DFT results

| Compound | Space group | Case | Theory | Remark | Result |
|---|---|---|---|---|---|
| B1 magnesium oxide | - | H at an interstitial site, charge 0, spin 1/2, about Td symmetry, nucleus: Mg with 6 O at 2.06 to 2.11 Å, 3.51 Å from the atom with the most spin, mean of 12 alike | HSE06 | this charge is never the stable one | quadrupole coupling eQVzz/h of ²⁵Mg -2.33 MHz; field-gradient asymmetry η 0.02; net spin on the atom (in its Voronoi cell) 0.002 electrons |
| α-quartz silica | P3_221 | pair made of Mg incorporated on the Si sublattice and H at an interstitial site, charge 0, spin 1/2, about C1 symmetry, nucleus: Mg with 4 O at 1.80 to 1.99 Å, part of the defect, 1.89 Å from the atom with the most spin | HSE06 | - | quadrupole coupling eQVzz/h of ²⁵Mg -20.5 MHz; field-gradient asymmetry η 0.38; net spin on the atom (in its Voronoi cell) -0.009 electrons; net s spin on the atom (in its PAW sphere) -0.002 electrons; net p spin on the atom (in its PAW sphere) -0.003 electrons; net d spin on the atom (in its PAW sphere) -0.001 electrons |